Simulation summary

HSE06 on r2SCAN+rVV10 geometries run on a free-standing (101) film of 6 cation layers cut from anatase (I41/amd) TiO2, bare (remark: not checked against measurements; these methods wrongly put other TiO2 phases below rutile) finished: energy relative to the bulk rutile (P42/mnm) phase = 29.5 meV per cation, energy of the crystal that it was cut from relative to the bulk rutile (P42/mnm) phase = -91.7 meV per cation